At the r2SCAN level, CaMn2As2 (P-3m1) (remark: without LO-TO splitting) shows a highest zone-center phonon frequency of 240 cm⁻¹.

At the r2SCAN level, BaAl2GeO6 (C2/c) (remark: has imaginary modes) shows a most imaginary phonon frequency of -45 cm-1, a highest phonon frequency of 944 cm-1 and a highest longitudinal phonon frequency at gamma of 944 cm-1.

According to r²SCAN+U, tetragonal FeMg30NiO32 (P4/mmm, #123) (600 K) has a cubic forces at classical thermal displacements percent of harmonic of 18 and a four phonon percent of heat carrying phonons scattering of 7.

According to r2SCAN, monoclinic Cu2MgS2Se2Si (C2, #5) has a largest Pockels coefficient of 1.09 pm/V, a largest n3r of 19.1 pm/V and a largest n3r over the permittivity along the field of 2.18 pm/V.

According to HSE06, Li3AlH6 (R-3) has an electronic permittivity of 3.48, a refractive index of 1.87, a birefringence of 0.030, a reflectance below the gap of 0.091 and an electronic polarisability of 9.36 Å³ per formula unit.

According to r2SCAN, cubic AsIrTe (P213, #198) (600 K) has a frequency below which heat is carried (50%) of 67 cm-1 and a frequency below which heat is carried (90%) of 122 cm-1.

According to r²SCAN+U, triclinic calcium manganese pyrophosphate (CaMnP2O7) (P-1, #2) (600 K) has a lattice thermal conductivity (a) of 1.6 W/(m K), a lattice thermal conductivity (b) of 1.4 W/(m K) and a lattice thermal conductivity (c) of 1.7 W/(m K).

According to HSE06+SOC, holes in the valence band of cubic F6K2NaTl (Fm-3m, #225) (remark: The holes are so heavy that they may hop rather than move in bands, which the calculation assumes) has a Seebeck coefficient at 300 K (doping 1e+18 per cm³) of 860 μV/K, a Seebeck coefficient at 300 K (doping 1e+19 per cm³) of 662 μV/K, a Seebeck coefficient at 300 K (doping 1e+20 per cm³) of 464 μV/K and a Seebeck coefficient at 300 K (doping 1e+21 per cm³) of 265 μV/K.

According to HSE06+SOC, holes in the valence band of monoclinic As3Ba2Cd2 (C2/m, #12) has a Seebeck coefficient at 600 K (doping 1e+18 per cm³) of 530 μV/K, a Seebeck coefficient at 600 K (doping 1e+19 per cm³) of 345 μV/K, a Seebeck coefficient at 600 K (doping 1e+20 per cm³) of 150 μV/K and a Seebeck coefficient at 600 K (doping 1e+21 per cm³) of 13 μV/K.

At the r2SCAN level, orthorhombic AuLaOTe (Cmme, #67) (remark: without LO-TO splitting) shows a highest zone-center phonon frequency of 403 cm⁻¹.

According to r²SCAN+SOC, electrons in SrBiF7 (P21/m) has a Seebeck coefficient at 300 K (doping 1e+18 per cm³) of -483 μV/K, a Seebeck coefficient at 300 K (doping 1e+19 per cm³) of -288 μV/K, a Seebeck coefficient at 300 K (doping 1e+20 per cm³) of -118 μV/K and a Seebeck coefficient at 300 K (doping 1e+21 per cm³) of -30 μV/K.

According to r²SCAN+SOC, holes in the valence band of trigonal As4Ca3Cu2Zn2 (P-3m1, #164) (remark: The undoped crystal's own electrons and holes change the coefficient by 10 μV/K or more up to 10¹⁸ per cm³ at 300 K, up to 10¹⁹ at 600 K and up to 10²⁰ at 900 K, and the second set's often at heavier doping and lower temperature too. Those values hang on the gap, and on giving electrons and holes the same relaxation time. r2SCAN usually makes a gap too narrow. HSE06 gives these bands a gap of 0.61 eV) has a Seebeck coefficient at 300 K (doping 1e+18 per cm³) of 302 μV/K, a Seebeck coefficient at 300 K (doping 1e+19 per cm³) of 190 μV/K and a Seebeck coefficient at 300 K (doping 1e+20 per cm³) of 69 μV/K.